Calculated properties

In3Ga2AlN6 (P3m1, No. 156), neutral Vac_N defect (next to 4 In), 36-atom cell by GGA-PBEsol (remark: doubtful: the moment doesn't fit the electron count, so bands are partly filled on this k-mesh) -> total magnetic moment per cell 0.844 μ_B, largest single-site spin moment (m_max) 0.075 μ_B
ZrHf3O8 (P2/m), Cl substituting for O (site 3 of 4), 1 in 16 by r²SCAN (remark: doubtful) -> total magnetic moment per cell 0.500 μ_B, largest single-site spin moment (m_max) 0.089 μ_B
CuMnO2 (P-1, No. 2), Li_Cu defect, 1 in 8 by r²SCAN -> total magnetic moment per cell 0.000 μ_B, largest single-site spin moment (m_max) 3.673 μ_B
Zr3Si3N8 (R3, No. 146), neutral F_i defect, 28-atom cell by GGA-PBE -> total magnetic moment per cell 1 μ_B, largest single-site spin moment (m_max) 0.424 μ_B